[HSE06 on r2SCAN geometries] GaN in F4̄3m, oxygen replacing nitrogen at the intrinsic stacking fault on the (111) plane, in the q = +1 charge state (remark: not checked against measurements): segregation energy (on the site nearest the fault plane, negative if bound, from the side of the polar fault on which the guest's energy is lower) = 0.105 eV, segregation energy (on the lowest site near the fault, negative if bound, from the side of the polar fault on which the guest's energy is lower) = -0.009 eV